Calculated properties

r2SCAN+rVV10 run on Al(111) (clean surface), surface Al atom (bonded to 8 Al, and to F of the adsorbate; 0.4 Å above the adsorbate-free surface's top heavy atom) beside reacted NF3 (split into N (on Al) and 3 × F (on Al)), coverage 0.91 per nm² (remark: other products may be lower) finished: shortest bond length Al-Al = 2.62 Å, longest bond length Al-Al = 2.95 Å, bond length Al-F (to the adsorbate) = 1.83 Å